MgGaAlO4 (Imma) | PBEsol | ε_s: 9.2